DFT results

wurtzite GaN with Sc on 50% of the cation sites, with the dopants filling whole columns along c, stress-free, Ga24Sc24N48 cell, single domain by r2SCAN (remark: the same calculation in r2SCAN+rVV10 missed its lab check) → piezoelectric coefficient d33 24.4 pm/V, piezoelectric coefficient d31 -8.9 pm/V, piezoelectric coefficient d15 -2.4 pm/V, clamped-film piezoelectric coefficient d33,f along c 12.08 pm/V
Pca2₁ ZrO2 with Ce on 12.5% of the cation sites, clustered on neighbouring sites, stress-free, Zr28Ce4O64 cell, single domain, axis 1 the long one and 3 along the polarization as counted from fluorite by r2SCAN (remark: not checked against measurements) → piezoelectric coefficient d33 -2.2 pm/V, piezoelectric coefficient d31 -3.6 pm/V, piezoelectric coefficient d32 -2.9 pm/V, piezoelectric coefficient d15 -3.0 pm/V, piezoelectric coefficient d24 9.0 pm/V, clamped-film piezoelectric coefficient d33,f along c -4.21 pm/V